{"formula": "tetragonal CaLa2InN", "sg": "P4/mmm, tetragonal", "xc": "r2SCAN+rVV10", "resistivity–mean free path product along the worst axis [×10⁻¹⁶ Ω m²]": 58.9}